DFT-r2SCAN run on Cs7(CN)Br6 (P1, no. 1) finished: decomposition energy (negative if stable) = 21 meV per atom
DFT-r2SCAN run on WNiCu2 intermetallic (P-3, no. 147) finished: calculated E_gap = 0.0 eV
DFT-r2SCAN run on Zr3VPd4Pb4 intermetallic (P-43m, no. 215) finished: bulk modulus K = 113 GPa
DFT-PBEsol run on V3Al (Pm-3n) (remark: the magnetic order is undecided) finished: net magnetic moment μ = 0.1 μB/atom
r²SCAN+rVV10 run on Cu3In3Ga2P2S6 (P-42c, no. 112) finished: volume per atom = 21 Å3/atom
r²SCAN+rVV10 run on AuAl2TiS5 (P3m1) (remark: the magnetic order is undecided) finished: net magnetic moment μ = 0.1 μB/atom
DFT-r2SCAN run on Co4Ni8CuZn3 intermetallic (Pm-3m, no. 221) finished: site magnetic moment (max.) = 2.07 μB, J_s = 0.70 T, unsigned degree of spin polarisation at E_F = 52 %, magnetic energy difference ΔE = E_other − E_FM (lowest-energy other order) = 6 meV per magnetic atom
DFT-r2SCAN run on TiMoSi2 (Pmc21) finished: site magnetic moment (max.) = 0.38 μB, J_s = 0.00 T, unsigned degree of spin polarisation at E_F = 0.00 %, magnetic energy difference ΔE = E_other − E_FM (lowest-energy other order) = -18 meV per magnetic atom
DFT-r2SCAN run on K2ReCl2F4 (P21, no. 4) finished: net magnetic moment μ = 0.0 μB/atom
DFT-r2SCAN run on GeBO3 (C2, no. 5) finished: volume per atom = 16 Å3/atom
r²SCAN+rVV10 run on Ag2BiIO6 (P-1, no. 2) finished: elastic shear modulus = 20 GPa, tensile modulus = 55 GPa
DFT-r2SCAN run on gallium aluminum vanadium oxide (GaAl2V3O12) (I-4, no. 82), (100) surface plane finished: ionization potential (IP) = 8.4 eV
DFT-HSE06 run on ilmenite MgSnO3 finished: volume per atom = 11 Å3/atom
PBEsol+DMFT at 600 K with a fixed double counting run on Sc2TiCoPd8 (P4/mmm), double counting: fixed, bands: pbesol, kelvin: 600 finished: magnetic-ion contribution to the states at the poorer edge of the DMFT gap (0 if there is no gap or a wide band sets it) = 0.00 %
DFT-r2SCAN run on titanium vanadium manganese carbide (Ti3VMn2C) (F-43m, no. 216) finished: site magnetic moment (max.) = 3.18 μB, J_s = 0.33 T, unsigned degree of spin polarisation at E_F = 48 %, magnetic energy difference ΔE = E_other − E_FM (lowest-energy other order) = -47 meV per magnetic atom
DFT-r2SCAN run on lithium aluminum hydride (LiAlH4) (P21/c, no. 14) finished: mass density = 1.24 g/cm3, decomposition energy (negative if stable) = -8 meV per atom, E_coh = 2.65 eV/atom; vs measured: LiAlH4 (phase not stated): density = 0.917 g/cm³ (298 K, monoclinic)
an optimally tuned hybrid run on Be(NO3)F (I212121, no. 24) finished: calculated E_gap = 9.2 eV
DFT-HSE06 run on ordered Mg0.5Zn0.5MoN2 (Pm, no. 6) finished: calculated minimum direct band gap = 2.72 eV
DFT-r2SCAN run on cobalt palladium phosphide (Co2Pd4P) (P4/mmm, no. 123) finished: site magnetic moment (max.) = 2.33 μB, J_s = 0.00 T, unsigned degree of spin polarisation at E_F = 0.00 %, magnetic energy difference ΔE = E_other − E_FM (lowest-energy other order) = -91 meV per magnetic atom
DFT-r2SCAN run on indium hafnium nitride (InHf3N5) (P-1, no. 2) finished: mass density = 10.15 g/cm3, decomposition energy (negative if stable) = 50 meV per atom, E_coh = 6.48 eV/atom
DFT-PBEsol run on TiMnRuAl (F-43m) finished: volume per atom = 13 Å3/atom
DFT-r2SCAN run on MnZn2As2 (Ima2) finished: bulk modulus K = 65 GPa
DFT-PBEsol run on cobalt nickel carbide (Co3Ni3C) (P-3m1, no. 164) (remark: the magnetic order is undecided) finished: site magnetic moment (max.) = 1.70 μB
DFT-r2SCAN run on vanadium molybdenum nitride (V14Mo31N48) (P-31m, no. 162) finished: bulk modulus K = 348 GPa